{"formula": "substitutional N on the O site in amorphous In-Ga-O (In:Ga = 1:1)", "case": "on O site, pre-defect bond distances to Ga/In/In = 1.83/2.09/2.10 Å", "xc": "r²SCAN", "remark": "a learned potential made the glass; not checked against measurements, and a related check on crystals missed; one site in one model", "energy of the oxygen vacancy filling reaction with half a molecule of N2 (defect charge 0 unfilled and -1 filled, Fermi level at the conduction band minimum, negative if favoured) [eV]": 0.39, "energy of the oxygen vacancy filling reaction with half a molecule of N2 (defect charge +2 unfilled and -1 filled, Fermi level at the conduction band minimum, negative if favoured) [eV]": 1.41}
{"formula": "Al3Zr", "sg": "I4/mmm", "case": "off-center C on Al's site, the 4e Al site, D023 structure", "xc": "r²SCAN", "ΔV_rel, 200-site supercell [Å^3]": -10.0, "distance from the point-defect atom to the closest aluminum atom [Å]": 2.24, "C defect-atom offset from the site center, Δr [Å]": 1.04, "Bader charge on the C point-defect atom [e]": -2.55}
{"formula": "tetragonal (P42/nmc) Hf0.5Zr0.5O2 with Ge on 6.25% of the cation sites", "case": "clamped to the polar phase's (111) plane at +2% biaxial strain, in its own lowest orientation, one quasi-random Hf15Zr15Ge2O64 cell", "xc": "GGA-PBEsol", "remark": "not checked against measurements; the tetragonal cell is distorted, and is tetragonal only on average", "minimum pseudocubic lattice parameter [Å]": 5.053, "length of the middle pseudocubic axis [Å]": 5.113, "largest of the three pseudocubic cell lengths [Å]": 5.219}
{"formula": "wurtzite-structure GaN containing 8.33 at.% lithium and 8.33 at.% tantalum relative to total cations", "case": "zero pressure, one Ga40Li4Ta4N48 SQS, single-domain state", "xc": "DFT-LDA", "remark": "the same calculation in r2SCAN+rVV10 missed its lab check", "d33 [pm/V]": 4.6, "d31 [pm/V]": -2.2, "d15 [pm/V]": -3.1, "clamped-film piezoelectric coefficient d33,f along c [pm/V]": 3.19}
{"formula": "an O vacancy near the interface of SiO2 on Si0.75Ge0.25(001) strained to Si", "case": "0.2 Å into the Si0.75Ge0.25 from interface 2, at a site bonded to 2 Si", "xc": "HSE", "remark": "one site in one model; one charge is only metastable; a charge may be bound only by the small cell; this method missed its lab check", "(+2/+1) charge transition level above the VBM of Si0.75Ge0.25 [eV]": -1.04, "CTL (+2/+1) depth below the Si0.75Ge0.25 CBM [eV]": 1.96, "ε(+2/+1) − E_VBM, a-SiO2 [eV]": 3.34, "thermodynamic transition level (+2/+1), energy below the conduction band minimum of amorphous SiO2 [eV]": 4.13, "(+1/0) charge transition level above the VBM of Si0.75Ge0.25 [eV]": -1.01, "CTL (+1/0) depth below the Si0.75Ge0.25 CBM [eV]": 1.92}
{"formula": "ZnInGaO4 (indium gallium zinc oxide)", "sg": "R3m", "case": "Ti(In)", "xc": "r²SCAN with HSE06 band edges", "remark": "a further charge may be stable; this method missed its lab check", "upper limit of the stable charge-state range [e]": 1, "lowest value of q among the stable charge states [e]": 0.00}
{"formula": "amorphous In-Ga-O with In:Ga = 3:1", "case": "O atom (neighbours Ga at 1.81 Å (which has 4 O), Ga at 1.99 Å (5 O), In at 2.10 Å (6 O)), melt-quench model no. 2, without defects, 1 eV smearing, energy calibration from the experimental ZnO peak position", "xc": "r²SCAN with half a core hole", "remark": "not checked against measurements; a learned potential made the glass", "cross section at the 1st of 3 maxima in the O K-edge NEXAFS spectrum [Mb]": 0.92, "oxygen K-edge photoabsorption cross section at peak 2 of 3 [Mb]": 0.88, "O K-edge XANES peak cross-section (peak 3 of 3) [Mb]": 0.99}
{"formula": "C2H2 on clean Mo(110)", "case": "molecularly adsorbed at 0.89 per nm²", "xc": "r²SCAN+rVV10", "ΔΦ [eV]": -0.28}
{"formula": "SiCl adsorbed on the Ru(0001) surface", "xc": "rev-vdW-DF2", "shortest interfacial Si–Ru bond, adsorbate Si to surface Ru [Å]": 2.37, "length of the Si–Cl bond in the adsorbed state [Å]": 2.06}
{"formula": "BO_ads → B_ads + O_ads on Al3Ti(110), Al-terminated", "xc": "harmonic transition-state theory on rev-vdW-DF2", "remark": "this method missed its lab check on barriers", "log₁₀ of the forward rate constant k_f (s⁻¹) at 200 °C": -0.2, "log₁₀ of the forward rate constant k_f (s⁻¹) at 300 °C": 2.0, "log₁₀ of the forward rate constant k_f (s⁻¹) at 400 °C": 3.6}
{"formula": "non-crystalline In–Ga–Zn oxide with [In]:[Ga]:[Zn] = 3:1:1", "case": "O atom (bonded to 4 In; 3.55 Å from the defect) at interstitial H (charge +1; as a hydroxyl; nearest metals In at 2.6 Å, In at 2.6 Å, In at 2.8 Å, In at 2.9 Å and In at 3.1 Å)", "xc": "HSE06 on r²SCAN geometries", "remark": "such values missed their lab check; a learned potential made the glass", "electric quadrupole coupling constant C_Q of the O-17 nucleus [MHz]": -3.16}
{"formula": "isolated Pt atom on substrate-free 1H-WSe2 single layer with a same-side Se vacancy pair on nearest-neighbour sites of the upper face", "xc": "HSE06+rVV10 on r²SCAN+rVV10 geometries", "remark": "the same calculation in r2SCAN+rVV10 missed its lab check", "maximum binding energy over all sites, relative to the free atom (positive = bound) [eV]": 6.00, "energy change from an adatom on the pristine sheet to the most stable site [eV]": -3.42}